With rev-vdW-DF2, we obtain for the reaction OH* → H* + O* on Rh(111) a stretched O-H bond length in the TS geometry (bond breaking) of 1.36 angstrom, a magnitude of the imaginary vibrational wavenumber at the saddle point, slab kept rigid of 1332 1/cm, a net adsorbate charge at the transition state from Bader analysis of -0.57 e and a ZPE correction to Ea,fwd of -0.19 eV.
With rev-vdW-DF2, we obtain for OH* dissociation to H* and O* on the Mo(110) surface a stretched O-H bond length in the TS geometry (bond breaking) of 1.16 angstrom, a magnitude of the imaginary vibrational wavenumber at the saddle point, slab kept rigid of 1055 1/cm, a net adsorbate charge at the transition state from Bader analysis of -0.86 e and a ZPE correction to Ea,fwd of -0.18 eV.